First-principles data

1. Cu<sub>4</sub>VO<sub>4</sub> [Cmcm]: r2SCAN+U volume per atom 12 Å³ per atom
2. MgZr<sub>3</sub>O<sub>4</sub>N<sub>2</sub> [P1]: r2SCAN theoretical density 5.23 g cm⁻³, energy above the convex hull of competing phases 105 meV per atom, cohesive energy (E<sub>coh</sub>) 6.79 eV per atom